DFT results

formula; symmetry; method; result; experimental value
NaSmS2; I41/amd; r²SCAN+rVV10; theoretical density 4.28 g/cm³; -
Na4CaWN4; Cm; r2SCAN; "theoretical density 3.69 g/cm³; energy relative to the most stable decomposition products 33 meV per atom; cohesive energy of the solid 3.99 eV/atom"; -
SrV2O4; Pmmn; r2SCAN; "theoretical density 4.75 g/cm³; energy relative to the most stable decomposition products 6 meV per atom; cohesive energy of the solid 6.03 eV/atom"; -
NiPt; P-3m1; r2SCAN; "theoretical density 15.77 g/cm³; energy relative to the most stable decomposition products 23 meV per atom; cohesive energy of the solid 5.28 eV/atom; D(E_F) 0.59 per eV per atom"; -
Cs2Sc4S5; P-1; r²SCAN+rVV10; "theoretical density 2.89 g/cm³; cohesive energy of the solid 4.94 eV/atom; D(E_F) 0.43 per eV per atom"; -
La2CrO6; C2/c; r²SCAN+U; "theoretical density 5.51 g/cm³; energy relative to the most stable decomposition products -81 meV per atom"; -
alacranite (As8S9); P2/c; r²SCAN+rVV10; "theoretical density 3.45 g/cm³; energy relative to the most stable decomposition products 5 meV per atom; cohesive energy of the solid 3.23 eV/atom"; density = 3.43 g/cm³ (alacranite, calculated from cell, X-ray cell)
AuScO2; R-3m; r2SCAN; "theoretical density 8.24 g/cm³; cohesive energy of the solid 5.71 eV/atom"; -
Fe8Co16Sn7P; Fm-3m; r2SCAN; "theoretical density 9.00 g/cm³; energy relative to the most stable decomposition products 85 meV per atom; cohesive energy of the solid 4.42 eV/atom; D(E_F) 0.15 per eV per atom"; -
Cr2TiN2H; P-3m1; PBEsol; "theoretical density 6.31 g/cm³; energy relative to the most stable decomposition products 38 meV per atom; D(E_F) 0.61 per eV per atom"; -
Ti2VN3; P63/mmc; r2SCAN; "theoretical density 5.69 g/cm³; energy relative to the most stable decomposition products 81 meV per atom; cohesive energy of the solid 6.40 eV/atom; D(E_F) 0.36 per eV per atom"; -
dipotassium molybdate; Fd-3m; r2SCAN; "theoretical density 3.24 g/cm³; energy relative to the most stable decomposition products 40 meV per atom; cohesive energy of the solid 4.91 eV/atom"; K2MoO4 (monoclinic, C2/m): density = 3.105 g/cm³ (X-ray powder diffraction)
BaNbTcO7; R-3; r2SCAN; "theoretical density 4.73 g/cm³; energy relative to the most stable decomposition products 31 meV per atom; cohesive energy of the solid 5.92 eV/atom"; -
NiSn3; Cmce; r2SCAN; "theoretical density 8.09 g/cm³; energy relative to the most stable decomposition products 85 meV per atom; cohesive energy of the solid 3.63 eV/atom; D(E_F) 0.36 per eV per atom"; -
Sc3O; P6322; r2SCAN; "theoretical density 3.53 g/cm³; energy relative to the most stable decomposition products 33 meV per atom; cohesive energy of the solid 5.31 eV/atom; D(E_F) 0.91 per eV per atom"; -
double perovskite La2MgMnO6; -; r²SCAN+U; "theoretical density 6.43 g/cm³; energy relative to the most stable decomposition products -77 meV per atom"; -
CoGeSb; P21/c; r2SCAN; "theoretical density 8.01 g/cm³; energy relative to the most stable decomposition products 123 meV per atom; cohesive energy of the solid 3.70 eV/atom; D(E_F) 0.34 per eV per atom"; -
clinopyroxene zinc metasilicate; C2/c; r²SCAN+rVV10; "theoretical density 4.32 g/cm³; energy relative to the most stable decomposition products 14 meV per atom; cohesive energy of the solid 5.51 eV/atom"; ZnSiO3 (ilmenite, R-3): density = 5.253 g/cm³ (X-ray density, powder X-ray diffraction)
CsGaO2; I-42d; r²SCAN+rVV10; "theoretical density 5.57 g/cm³; energy relative to the most stable decomposition products -119 meV per atom; cohesive energy of the solid 4.43 eV/atom"; -
Ba16HfOsW6O40; P1; r2SCAN; "theoretical density 7.21 g/cm³; energy relative to the most stable decomposition products 18 meV per atom; cohesive energy of the solid 6.13 eV/atom"; -
BaLa2ZnTe5; I4/mcm; r²SCAN+rVV10; "theoretical density 6.27 g/cm³; energy relative to the most stable decomposition products 39 meV per atom; cohesive energy of the solid 4.37 eV/atom"; -
Sr5O4Te; Cmcm; r2SCAN; "theoretical density 4.78 g/cm³; energy relative to the most stable decomposition products 91 meV per atom; cohesive energy of the solid 4.96 eV/atom"; -
lead(II) sulfide; P4/ncc; r²SCAN+rVV10; "theoretical density 7.50 g/cm³; energy relative to the most stable decomposition products 36 meV per atom; cohesive energy of the solid 3.72 eV/atom"; "PbS (Fm-3m): cohesive energy = 574.2 kJ/mol (298.15 K, atomisation enthalpy at 298 K); PbS (galena, Fm-3m): density = 7.6 g/cm³"
CuPt3AlSn3Te4; P1; rev-vdW-DF2; "theoretical density 9.29 g/cm³; energy relative to the most stable decomposition products 91 meV per atom; D(E_F) 0.09 per eV per atom"; -